r2SCAN predicts that cubic hafnium osmium antimonide HfOsSb (F-43m, #216) has a density of 12.93 g/cm³, an energy above competing phases of 95 meV/atom, a cohesive energy of 6.10 eV/atom and a states at Fermi level of 1.11 per eV per atom.